{"formula": "AlTaO4", "sg": "C2/m", "case": "(110) surface, 10.9 Å film", "xc": "PBE0@PBE", "theoretical bandgap [eV]": 6.39}